Computed values

compound & case & method & result \\
\hline
2-atom Au nanocluster on a single-layer 1T-SnS2 nanosheet & lowest-energy 3D or upright configuration & r²SCAN+rVV10 & shortest Au-Au distance within the cluster 2.48 Å; shortest distance to a surface S atom 2.26 Å; net Bader charge on the cluster -0.10 e; net Hirshfeld spin moment on the cluster 0.0 μB; adhesion energy against the free cluster frozen in this shape (positive if bound) 1.52 eV \\
Au_5 supported on the 0.5 ML (2×1) phase of O chemisorbed in the threefold hollows of W(110) & lowest-energy 3D or upright configuration & r²SCAN+rVV10 & shortest Au-Au distance within the cluster 2.64 Å; shortest distance to a surface W atom 2.72 Å; net Bader charge on the cluster -1.10 e; net Hirshfeld spin moment on the cluster 0.0 μB; adhesion energy against the free cluster frozen in this shape (positive if bound) 8.07 eV \\